At the DFT-r2SCAN level, MoRh2Pt2 in C2/m shows a CIELAB lightness of 89, a CIELAB a* of -1, a CIELAB b* (+ yellow, − blue) of 2 and a metric chroma C*$_{ab}$ of 2.
According to r2SCAN+rVV10, SrZr$_4$Se$_8$ in No. 166 has a CIELAB lightness of 66, a CIELAB a* of -12, a CIELAB b* (+ yellow, − blue) of 15 and a metric chroma C*$_{ab}$ of 19.
According to DFT-r2SCAN, La$_2$Au$_4$Ga$_3$Al in No. 115 has a CIELAB lightness of 80, a CIELAB a* of -5, a CIELAB b* (+ yellow, − blue) of 7 and a metric chroma C*$_{ab}$ of 9.
According to DFT-r2SCAN, ScPd2AgAl2 in P-3m1 has a CIELAB lightness of 77, a CIELAB a* of 5, a CIELAB b* (+ yellow, − blue) of 11 and a metric chroma C*$_{ab}$ of 12.
According to DFT-r2SCAN, C15b AuBe$_5$ has a CIELAB lightness of 68, a CIELAB a* of -2, a CIELAB b* (+ yellow, − blue) of -5 and a metric chroma C*$_{ab}$ of 5.
At the DFT-r2SCAN level, BaSi in Cmcm shows a CIELAB lightness of 70, a CIELAB a* of -4, a CIELAB b* (+ yellow, − blue) of -2 and a metric chroma C*$_{ab}$ of 5.
According to DFT-r2SCAN, NpOsPN in No. 129 has a CIELAB lightness of 70, a CIELAB a* of 5, a CIELAB b* (+ yellow, − blue) of 6 and a metric chroma C*$_{ab}$ of 8.
According to DFT-r2SCAN, Sr$_2$YMg$_9$ in No. 166 has a CIELAB lightness of 83, a CIELAB a* of 1, a CIELAB b* (+ yellow, − blue) of -1 and a metric chroma C*$_{ab}$ of 1.
At the DFT-r2SCAN level, YNiGa3Ge in I4mm shows a CIELAB lightness of 82, a CIELAB a* of -2, a CIELAB b* (+ yellow, − blue) of 3 and a metric chroma C*$_{ab}$ of 4.
According to DFT-r2SCAN, IrCuIn$_4$ in No. 140 has a CIELAB lightness of 78, a CIELAB a* of 7, a CIELAB b* (+ yellow, − blue) of 7 and a metric chroma C*$_{ab}$ of 9.
At the DFT-r2SCAN level, ZnAl$_7$ in No. 225 shows a CIELAB lightness of 95, a CIELAB a* of -1, a CIELAB b* (+ yellow, − blue) of -1 and a metric chroma C*$_{ab}$ of 2.
According to DFT-r2SCAN, BaIn in No. 63 has a CIELAB lightness of 78, a CIELAB a* of -1, a CIELAB b* (+ yellow, − blue) of -3 and a metric chroma C*$_{ab}$ of 3.
At the DFT-r2SCAN level, CaRhCu in No. 74 shows a CIELAB lightness of 81, a CIELAB a* of -1, a CIELAB b* (+ yellow, − blue) of 3 and a metric chroma C*$_{ab}$ of 3.
According to DFT-r2SCAN, La$_2$Ni$_4$PdSb$_3$ in No. 115 has a CIELAB lightness of 73, a CIELAB a* of -1, a CIELAB b* (+ yellow, − blue) of 5 and a metric chroma C*$_{ab}$ of 5.
According to DFT-r2SCAN, Ag$_2$AuGa$_2$ in No. 15 has a CIELAB lightness of 88, a CIELAB a* of -1, a CIELAB b* (+ yellow, − blue) of -1 and a metric chroma C*$_{ab}$ of 1.
According to r2SCAN+rVV10, BaSr$_2$Zn$_2$Ga$_2$ in No. 166 has a CIELAB lightness of 81, a CIELAB a* of -7, a CIELAB b* (+ yellow, − blue) of 27 and a metric chroma C*$_{ab}$ of 27.
At the DFT-r2SCAN level, Mg2Pd4InSb in R-3m shows a CIELAB lightness of 68, a CIELAB a* of 22, a CIELAB b* (+ yellow, − blue) of 1 and a metric chroma C*$_{ab}$ of 22.
According to DFT-r2SCAN, HfCuZn$_{11}$ in No. 12 has a CIELAB lightness of 80, a CIELAB a* of 1, a CIELAB b* (+ yellow, − blue) of -3 and a metric chroma C*$_{ab}$ of 3.
According to DFT-r2SCAN, Sc$_2$Cu$_2$Ge$_3$ in No. 63 has a CIELAB lightness of 77, a CIELAB a* of -1, a CIELAB b* (+ yellow, − blue) of 0.00 and a metric chroma C*$_{ab}$ of 1.
According to DFT-r2SCAN, Au$_4$In$_3$Si in No. 25 has a CIELAB lightness of 91, a CIELAB a* of 0.00, a CIELAB b* (+ yellow, − blue) of 1 and a metric chroma C*$_{ab}$ of 1.
According to DFT-r2SCAN, Y$_3$Rh$_9$B$_2$As in No. 164 has a CIELAB lightness of 80, a CIELAB a* of -1, a CIELAB b* (+ yellow, − blue) of 6 and a metric chroma C*$_{ab}$ of 6.
At the r2SCAN+rVV10 level, CuZnSn$_2$As$_4$ in No. 82 shows a CIELAB lightness of 65, a CIELAB a* of 3, a CIELAB b* (+ yellow, − blue) of -1 and a metric chroma C*$_{ab}$ of 3.
At the DFT-r2SCAN level, Y$_2$BC$_2$ in No. 139 shows a CIELAB lightness of 67, a CIELAB a* of -1, a CIELAB b* (+ yellow, − blue) of 13 and a metric chroma C*$_{ab}$ of 13.
According to DFT-r2SCAN, Ca2AgZn3Ge4 in P-4m2 has a CIELAB lightness of 75, a CIELAB a* of 5, a CIELAB b* (+ yellow, − blue) of -2 and a metric chroma C*$_{ab}$ of 6.